TaAl2 [Cmmm] by PBEsol => enthalpy of formation -0.2 eV/atom
TiGeSi₂O₈ [Immm, #71] by r²SCAN+D3(BJ) => enthalpy of formation -2.7 eV/atom
V2NbSi2 [P4/mbm] by PBEsol => enthalpy of formation -0.6 eV/atom
beryllium nitride [P6₃/mmc, #194] by PBEsol+D3(BJ) => enthalpy of formation -1.1 eV/atom; vs observed: formation enthalpy -136.5 kcal/mol (β, hexagonal, 298 K)